## CrRh₂Sb (space group #139)
r²SCAN results
Rh–Cr nearest-neighbor distance: 2.74 Å
Rh–Sb nearest-neighbor distance: 2.74 Å

## Au₆Pd₂Cr (space group #12)
r²SCAN results
remark: metallic, and in good metals electrons carry most of the heat
B/G ratio: 4.31
speed of longitudinal sound waves: 3.54 km/s
transverse wave speed cT: 1.49 km/s
Debye velocity: 1.69 km/s
Debye temperature θD: 197 K
κph,min: 0.56 W m-1 K-1